Gd3BiMnTi3O14 [R-3m, No. 166]
functional: DFT-r2SCAN
shear modulus: 102 GPa
Young's modulus: 263 GPa